DFT results

We ran r²SCAN on SrCaCl2Br2 (space group P-1) and found that its static εr is 6.4.
Experiment gives ScCo2Sn (Fm-3m) at ambient pressure a saturation moment per atom of 0.255 μB (at 4.2 or 5 K). When ScCo2Sn (space group Fm-3m) (at 10 GPa) is calculated with r²SCAN, the magnetic moment per atom is 0.27 μB/atom.
When ScAlPAs (space group R3m) (+0.5% biaxial strain in the (11-20) plane) is calculated with r2SCAN+D3(BJ)-ATM, the cell volume per atom is 24.3 Å3/atom.
When K2LiGaF6 (space group Fm-3m) is calculated with DFT-LDA (remark: doubtful: it includes the strain energy of another functional's geometry), the ΔEf is -3.12 eV atom⁻¹.
When Li2MgGeS4 (space group I-4) is calculated with HSE, the ΔEf is -1.14 eV atom⁻¹.
When KCuO (space group Cmcm) is calculated with HSE, the ΔEf is -1.02 eV atom⁻¹.
We ran r2SCAN+rVV10 on BaSrGe4Sb4 (space group P2/m) and found that its density is 5.748 g cm⁻³, its average nearest-neighbor distance ⟨dNN⟩ is 2.901 Å, its unit-cell parameter a is 7.407 Å, its b is 4.285 Å, its c lattice constant is 9.448 Å and its β (conventional cell) is 105.1 deg.
When TlSbF6 (space group R-3m) (+1.5% shear, axes [1-100] and [11-20]) is calculated with WC, the calculated min. direct gap is 4.542 eV.